r2SCAN run on CeAuSn (P63mc), 119Sn Mössbauer spectrum finished: Sn isomer shift relative to CaSnO3 or SnO2 = 1.85 mm/s, electric quadrupole splitting at the tin nucleus = -0.47 mm/s, tin electric field gradient (V_zz) = 5.72 ×10²¹ V/m², (V_xx − V_yy)/V_zz at the Sn site = 0.00
r2SCAN run on orthorhombic Pd3GaSn2 (Cmcm, no. 63), recoil-free γ-ray resonance absorption by tin-119 finished: Sn isomer shift relative to CaSnO3 or SnO2 = 1.97 mm/s, electric quadrupole splitting at the tin nucleus = 0.65 mm/s, tin electric field gradient (V_zz) = -7.06 ×10²¹ V/m², (V_xx − V_yy)/V_zz at the Sn site = 0.80
r2SCAN run on orthorhombic LaRuSn (Pnma, no. 62), recoil-free γ-ray resonance absorption by tin-119 finished: Sn isomer shift relative to CaSnO3 or SnO2 = 1.83 mm/s, electric quadrupole splitting at the tin nucleus = 0.84 mm/s, tin electric field gradient (V_zz) = -9.24 ×10²¹ V/m², (V_xx − V_yy)/V_zz at the Sn site = 0.78
r2SCAN+rVV10 run on tetragonal CsSnI3 (P4/mbm, no. 127), recoil-free γ-ray resonance absorption by tin-119 finished: Sn isomer shift relative to CaSnO3 or SnO2 = 3.85 mm/s, electric quadrupole splitting at the tin nucleus = -0.04 mm/s, tin electric field gradient (V_zz) = 0.45 ×10²¹ V/m², (V_xx − V_yy)/V_zz at the Sn site = 0.00
r2SCAN+rVV10 run on trigonal CsInSnBr6 (P312, no. 149), recoil-free γ-ray resonance absorption by tin-119 finished: Sn isomer shift relative to CaSnO3 or SnO2 = 4.28 mm/s, electric quadrupole splitting at the tin nucleus = -0.11 mm/s, tin electric field gradient (V_zz) = 1.33 ×10²¹ V/m², (V_xx − V_yy)/V_zz at the Sn site = 0.00
r2SCAN run on orthorhombic Sc5Rh6Sn (Immm, no. 71), recoil-free γ-ray resonance absorption by tin-119 finished: Sn isomer shift relative to CaSnO3 or SnO2 = 1.34 mm/s, electric quadrupole splitting at the tin nucleus = -0.14 mm/s, tin electric field gradient (V_zz) = 1.72 ×10²¹ V/m², (V_xx − V_yy)/V_zz at the Sn site = 0.01
r2SCAN run on orthorhombic Sc4SnSbO (Cmcm, no. 63), recoil-free γ-ray resonance absorption by tin-119 finished: Sn isomer shift relative to CaSnO3 or SnO2 = 1.70 mm/s, electric quadrupole splitting at the tin nucleus = 0.14 mm/s, tin electric field gradient (V_zz) = -1.68 ×10²¹ V/m², (V_xx − V_yy)/V_zz at the Sn site = 0.18
r2SCAN run on monoclinic ZnIn4Sn (P2_1/c, no. 14), recoil-free γ-ray resonance absorption by tin-119 finished: Sn isomer shift relative to CaSnO3 or SnO2 = 2.50 mm/s, electric quadrupole splitting at the tin nucleus = 0.51 mm/s, tin electric field gradient (V_zz) = -5.73 ×10²¹ V/m², (V_xx − V_yy)/V_zz at the Sn site = 0.64
r2SCAN+rVV10 run on rhombohedral Ca2SnS (R-3m, no. 166), recoil-free γ-ray resonance absorption by tin-119 finished: Sn isomer shift relative to CaSnO3 or SnO2 = 2.33 mm/s, electric quadrupole splitting at the tin nucleus = 3.47 mm/s, tin electric field gradient (V_zz) = -41.9 ×10²¹ V/m², (V_xx − V_yy)/V_zz at the Sn site = 0.00
r2SCAN+rVV10 run on Sn3Bi4 (P-43m), 119Sn Mössbauer spectrum finished: Sn isomer shift relative to CaSnO3 or SnO2 = 2.14 mm/s, electric quadrupole splitting at the tin nucleus = -0.17 mm/s, tin electric field gradient (V_zz) = 2.10 ×10²¹ V/m², (V_xx − V_yy)/V_zz at the Sn site = 0.00
r2SCAN run on monoclinic In6Sn2Bi (C2/c, no. 15), recoil-free γ-ray resonance absorption by tin-119 finished: Sn isomer shift relative to CaSnO3 or SnO2 = 2.59 mm/s, electric quadrupole splitting at the tin nucleus = 0.48 mm/s, tin electric field gradient (V_zz) = -5.41 ×10²¹ V/m², (V_xx − V_yy)/V_zz at the Sn site = 0.67
r2SCAN run on trigonal AlSnIrO6 (P-31c, no. 163), recoil-free γ-ray resonance absorption by tin-119 finished: Sn isomer shift relative to CaSnO3 or SnO2 = 0.17 mm/s, electric quadrupole splitting at the tin nucleus = 0.20 mm/s, tin electric field gradient (V_zz) = -2.37 ×10²¹ V/m², (V_xx − V_yy)/V_zz at the Sn site = 0.00
r2SCAN run on orthorhombic ScPd3Sn (Cmcm, no. 63), recoil-free γ-ray resonance absorption by tin-119 finished: Sn isomer shift relative to CaSnO3 or SnO2 = 1.40 mm/s, electric quadrupole splitting at the tin nucleus = -0.20 mm/s, tin electric field gradient (V_zz) = 2.31 ×10²¹ V/m², (V_xx − V_yy)/V_zz at the Sn site = 0.59
r2SCAN+rVV10 run on trigonal ThSnCl6 (P-31c, no. 163), recoil-free γ-ray resonance absorption by tin-119 finished: Sn isomer shift relative to CaSnO3 or SnO2 = 4.36 mm/s, electric quadrupole splitting at the tin nucleus = 0.03 mm/s, tin electric field gradient (V_zz) = -0.39 ×10²¹ V/m², (V_xx − V_yy)/V_zz at the Sn site = 0.00
r2SCAN run on cubic CaLaAgSn (F-43m, no. 216), recoil-free γ-ray resonance absorption by tin-119 finished: Sn isomer shift relative to CaSnO3 or SnO2 = 1.97 mm/s, electric quadrupole splitting at the tin nucleus = 0.00 mm/s
r2SCAN run on Sc3RuAl3Sn2 (P-62m), 119Sn Mössbauer spectrum finished: Sn isomer shift relative to CaSnO3 or SnO2 = 1.73 mm/s, electric quadrupole splitting at the tin nucleus = 0.66 mm/s, tin electric field gradient (V_zz) = -7.98 ×10²¹ V/m², (V_xx − V_yy)/V_zz at the Sn site = 0.00
r2SCAN run on trigonal La2Au2SnGe (P3m1, no. 156), recoil-free γ-ray resonance absorption by tin-119 finished: Sn isomer shift relative to CaSnO3 or SnO2 = 1.75 mm/s, electric quadrupole splitting at the tin nucleus = 0.12 mm/s, tin electric field gradient (V_zz) = -1.47 ×10²¹ V/m², (V_xx − V_yy)/V_zz at the Sn site = 0.00
r2SCAN run on monoclinic Ba2Pd6SnGe (C2/m, no. 12), recoil-free γ-ray resonance absorption by tin-119 finished: Sn isomer shift relative to CaSnO3 or SnO2 = 1.68 mm/s, electric quadrupole splitting at the tin nucleus = 1.51 mm/s, tin electric field gradient (V_zz) = -18.2 ×10²¹ V/m², (V_xx − V_yy)/V_zz at the Sn site = 0.08
r2SCAN run on cubic La6Sn2C (Fm-3m, no. 225), recoil-free γ-ray resonance absorption by tin-119 finished: Sn isomer shift relative to CaSnO3 or SnO2 = 1.78 mm/s
r2SCAN+rVV10 run on monoclinic Al2SnBr8 (C2/m, no. 12), recoil-free γ-ray resonance absorption by tin-119 finished: Sn isomer shift relative to CaSnO3 or SnO2 = 4.27 mm/s, electric quadrupole splitting at the tin nucleus = 0.26 mm/s, tin electric field gradient (V_zz) = -3.03 ×10²¹ V/m², (V_xx − V_yy)/V_zz at the Sn site = 0.41
r2SCAN+rVV10 run on trigonal Bi4SnSe7 (P-3m1, no. 164), recoil-free γ-ray resonance absorption by tin-119 finished: Sn isomer shift relative to CaSnO3 or SnO2 = 3.74 mm/s, electric quadrupole splitting at the tin nucleus = 0.01 mm/s, tin electric field gradient (V_zz) = -0.086 ×10²¹ V/m², (V_xx − V_yy)/V_zz at the Sn site = 0.00
r2SCAN+rVV10 run on tetragonal MgSnGeCl6 (P4_2nm, no. 102), recoil-free γ-ray resonance absorption by tin-119 finished: Sn isomer shift relative to CaSnO3 or SnO2 = 4.40 mm/s, electric quadrupole splitting at the tin nucleus = 0.24 mm/s, tin electric field gradient (V_zz) = -2.66 ×10²¹ V/m², (V_xx − V_yy)/V_zz at the Sn site = 0.80
r2SCAN+rVV10 run on Cs2MnSnTe4 (Fddd), 119Sn Mössbauer spectrum finished: Sn isomer shift relative to CaSnO3 or SnO2 = 1.75 mm/s, electric quadrupole splitting at the tin nucleus = 0.03 mm/s, tin electric field gradient (V_zz) = -0.30 ×10²¹ V/m², (V_xx − V_yy)/V_zz at the Sn site = 0.70
r2SCAN run on tetragonal BaSn (I4_1/amd, no. 141), recoil-free γ-ray resonance absorption by tin-119 finished: Sn isomer shift relative to CaSnO3 or SnO2 = 2.09 mm/s, electric quadrupole splitting at the tin nucleus = 1.99 mm/s, tin electric field gradient (V_zz) = -21.8 ×10²¹ V/m², (V_xx − V_yy)/V_zz at the Sn site = 0.80